Computed values

gas-phase oxidative addition of H2S to Ru(CO)4 to form RuH(SH)(CO)4 | ωB97X-D3(BJ) | interatomic distance of the former S–H bond in the product 2.86 Å | MBO(S···H) for the cleaved bond in the product 0.00 | d(Ru–S) of the new bond in the product 2.43 Å | MBO of the newly formed Ru–S bond in the product 0.90 | d(Ru–H) of the new bond in the product 1.62 Å | MBO of the newly formed Ru–H bond in the product 0.84
gas-phase transition state leading from PtCl2(CO)2 and H2S to the oxidative-addition product PtH(SH)Cl2(CO)2, singlet-state reaction | ωB97X-D3(BJ) | r_S–H (breaking bond) 1.68 Å | Mayer bond order of the breaking S–H bond 0.44 | incipient Pt–S bond distance 2.37 Å | Pt–S Mayer bond order (forming bond) 0.71 | incipient Pt–H bond distance 1.67 Å | Pt–H Mayer bond order (forming bond) 0.49